DFT results

Zr2HfS6 [P-3m1] was studied in SevenNet-0 (machine-learned potential) (remark: doubtful: the cell is unstable against strain in DFT), where its modulus of rigidity (Hill average) equals 27.90 GPa, its Hill Young's modulus EH equals 78.00 GPa, its elastic stiffness constant C11 equals 162.5 GPa, its elastic stiffness constant C12 equals 102.8 GPa, its elastic stiffness constant C13 equals 116.6 GPa and its elastic stiffness constant C33 equals 149.9 GPa.
D03 TaW3 was studied in PBEsol, where its volume per atom equals 16.1 A^3/atom.